DFT-r2SCAN gives a Ga atom (bonded to 5 O at 1.86 to 2.06 Å) in amorphous InGaZnO4 (cooled at 3 K/ps) (defect-free, quenched sample 7) (remark: such values missed their lab check; a learned potential made the glass) a nuclear quadrupole coupling constant C_Q of ⁷¹Ga of -10.5 MHz and an EFG tensor asymmetry of 0.88.

LAK on r²SCAN geometries predicts that a Ga atom (bonded to 4 O; 2.72 Å from the defect) at an O vacancy (charge +2; the missing O was bonded to 2 In, 1 Ga and 1 Zn; nearest metals Zn at 2.1 Å, In at 2.5 Å, In at 2.5 Å, Ga at 2.7 Å and In at 3.5 Å) in amorphous indium gallium zinc oxide with an atomic ratio of In:Ga:Zn = 3:1:1 (remark: such values missed their lab check; a learned potential made the glass; includes a lasting rearrangement of the glass) has a nuclear quadrupole coupling constant C_Q of ⁷¹Ga of 22.2 MHz.

r²SCAN with semicore states predicts that a Ga atom (bonded to 5 O at 1.85 to 2.15 Å) in amorphous indium gallium zinc oxide with an atomic ratio of In:Ga:Zn = 2:3:1 (defect-free, quenched sample 2) (remark: such values missed their lab check; a learned potential made the glass) has a nuclear quadrupole coupling constant C_Q of ⁷¹Ga of -21.2 MHz.

LAK on r²SCAN geometries gives a Ga atom (bonded to 4 O; 2.54 Å from the defect) at interstitial H (charge +1; as a hydroxyl; nearest metals Ga at 2.4 Å, Ga at 2.5 Å, Ga at 2.5 Å, Zn at 2.6 Å and Zn at 2.7 Å) in Ga-Zn-O in the amorphous phase (Ga:Zn at. ratio 1:1) (remark: such values missed their lab check; a learned potential made the glass) a nuclear quadrupole coupling constant C_Q of ⁷¹Ga of 12.9 MHz.

DFT-r2SCAN predicts that a Ga atom (bonded to 5 O; 3.18 Å from the defect) at an O vacancy (charge 0; the missing O was bonded to 1 In and 2 Ga; nearest metals Ga at 1.7 Å, Ga at 1.7 Å, In at 2.5 Å, In at 2.9 Å and Ga at 3.2 Å) in amorphous In-Ga oxide (In:Ga = 1:1) (remark: such values missed their lab check; a learned potential made the glass) has a nuclear quadrupole coupling constant C_Q of ⁷¹Ga of 22.9 MHz and an EFG tensor asymmetry of 0.55.

DFT-r2SCAN gives a Ga atom (bonded to 4 O; 3.84 Å from the defect) at an O vacancy (charge +2; the missing O was bonded to 2 In and 2 Zn; nearest metals Zn at 1.7 Å, In at 2.6 Å, Ga at 3.0 Å, Zn at 3.1 Å and Zn at 3.2 Å) in amorphous indium gallium zinc oxide with an atomic ratio of In:Ga:Zn = 1:1:2 (remark: such values missed their lab check; a learned potential made the glass; includes a lasting rearrangement of the glass) a nuclear quadrupole coupling constant C_Q of ⁷¹Ga of -23.3 MHz and an EFG tensor asymmetry of 0.65.

HSE06 on r²SCAN geometries predicts that a Ga atom (bonded to 4 O; 2.42 Å from the defect) at an O vacancy holding two H (charge 0; as two H on metals; the missing O was bonded to 2 In and 1 Ga; nearest metals In at 1.8 Å, Ga at 1.8 Å, In at 2.3 Å, Ga at 3.1 Å and Ga at 3.2 Å) in amorphous indium gallium zinc oxide with an atomic ratio of In:Ga:Zn = 1:3:2 (remark: such values missed their lab check; a learned potential made the glass) has a nuclear quadrupole coupling constant C_Q of ⁷¹Ga of 26.9 MHz.

LAK on r²SCAN geometries predicts that a Ga atom (bonded to 4 O; 2.44 Å from the defect) at an O vacancy holding one H (charge -1; as H on metal; the missing O was bonded to 3 In and 1 Ga; nearest metals Ga at 1.6 Å, In at 1.7 Å, In at 2.3 Å, In at 2.5 Å and Ga at 3.7 Å) in amorphous indium gallium zinc oxide with an atomic ratio of In:Ga:Zn = 3:2:1 (remark: such values missed their lab check; a learned potential made the glass; it may ionize in a larger cell; metals trap two of the electrons, and in HSE06 such forms are almost never as stable as charge +1) has a nuclear quadrupole coupling constant C_Q of ⁷¹Ga of -19.0 MHz.

HSE06 on r²SCAN geometries gives a Ga atom (bonded to 4 O; to 5 O without the defect; 3.23 Å from the defect) at an O vacancy (charge +2; the missing O was bonded to 4 In; nearest metals In at 2.0 Å, In at 2.2 Å, In at 2.3 Å, In at 3.0 Å and Ga at 3.2 Å) in amorphous In-Ga oxide (In:Ga = 3:1) (remark: such values missed their lab check; a learned potential made the glass) a nuclear quadrupole coupling constant C_Q of ⁷¹Ga of -15.2 MHz.

LAK on r²SCAN geometries gives a Ga atom (neighbours O at 1.87, 1.92, 1.98 and 2.00 Å; H at 1.68 Å; nearest metal Ga at 2.95 Å; 1.68 Å from the defect) at an O vacancy holding two H (charge 0; as two H on metals; the missing O was bonded to 1 In and 3 Ga; nearest metals Ga at 2.1 Å, Ga at 2.1 Å, In at 2.3 Å, Ga at 2.8 Å and In at 3.5 Å) in In-Ga-O in the amorphous phase (In:Ga at. ratio 1:5) (remark: such values missed their lab check; a learned potential made the glass) a nuclear quadrupole coupling constant C_Q of ⁷¹Ga of 13.6 MHz and an EFG tensor asymmetry of 0.44.

DFT-r2SCAN gives a Ga atom (bonded to 5 O; 3.89 Å from the defect) at interstitial H (charge -1; as H on metal; nearest metals Ga at 1.6 Å, Zn at 1.9 Å, Ga at 2.5 Å, Zn at 3.2 Å and Zn at 3.5 Å) in amorphous indium gallium zinc oxide with an atomic ratio of In:Ga:Zn = 1:3:6 (remark: such values missed their lab check; a learned potential made the glass; usually not the lowest form at this charge) a nuclear quadrupole coupling constant C_Q of ⁷¹Ga of -18.0 MHz and an EFG tensor asymmetry of 0.72.

DFT-r2SCAN gives a Ga atom (bonded to 5 O; 3.79 Å from the defect) at an O vacancy holding two H (charge +2; as one H on metal and a hydroxyl; the missing O was bonded to 4 Ga; nearest metals Ga at 1.8 Å, Ga at 2.1 Å, Ga at 2.2 Å, Ga at 2.4 Å and Ga at 3.3 Å) in amorphous Ga$_2$O$_3$ (remark: such values missed their lab check; a learned potential made the glass) a nuclear quadrupole coupling constant C_Q of ⁷¹Ga of 16.4 MHz and an EFG tensor asymmetry of 0.27.

HSE06 on r²SCAN geometries gives a Ga atom (neighbours O at 1.84, 1.85 and 1.87 Å; H at 1.59 Å; nearest metal Ga at 3.08 Å; 1.59 Å from the defect) at an O vacancy holding two H (charge 0; as two H on metals; the missing O was bonded to 2 In and 1 Ga; nearest metals Ga at 1.8 Å, In at 2.1 Å, In at 2.4 Å, Ga at 3.4 Å and Zn at 3.5 Å) in amorphous indium gallium zinc oxide with an atomic ratio of In:Ga:Zn = 3:1:2 (remark: such values missed their lab check; a learned potential made the glass; the sign means little, as η is near 1) a nuclear quadrupole coupling constant C_Q of ⁷¹Ga of -11.8 MHz and an EFG tensor asymmetry of 0.92.

HSE06 on r²SCAN geometries gives a Ga atom (bonded to 4 O; 3.55 Å from the defect) at an O vacancy holding one H (charge +1; as H on metal; the missing O was bonded to 3 Ga; nearest metals Ga at 2.0 Å, Ga at 2.4 Å, Ga at 2.5 Å, Ga at 3.1 Å and Zn at 3.5 Å) in Ga-Zn-O in the amorphous phase (Ga:Zn at. ratio 5:1) (remark: such values missed their lab check; a learned potential made the glass) a nuclear quadrupole coupling constant C_Q of ⁷¹Ga of 6.6 MHz.

HSE06 on r²SCAN geometries predicts that a Ga atom (bonded to 4 O; 3.80 Å from the defect) at an O vacancy holding two H (charge +2; as one H on metal and a hydroxyl; the missing O was bonded to 3 In and 1 Zn; nearest metals Zn at 1.8 Å, In at 2.1 Å, In at 2.4 Å, In at 2.4 Å and Ga at 3.8 Å) in amorphous In-Ga-Zn oxide (In:Ga:Zn = 2:1:1) (remark: such values missed their lab check; a learned potential made the glass) has a nuclear quadrupole coupling constant C_Q of ⁷¹Ga of 26.4 MHz.

DFT-r2SCAN predicts that a Ga atom (bonded to 4 O; 3.94 Å from the defect) at an O vacancy holding one H (charge +1; as H on metal; the missing O was bonded to 1 In and 2 Ga; nearest metals Ga at 1.8 Å, In at 2.3 Å, Ga at 2.7 Å, In at 3.6 Å and In at 3.6 Å) in amorphous indium gallium zinc oxide with an atomic ratio of In:Ga:Zn = 4:1:1 (remark: such values missed their lab check; a learned potential made the glass) has a nuclear quadrupole coupling constant C_Q of ⁷¹Ga of 22.2 MHz and an EFG tensor asymmetry of 0.69.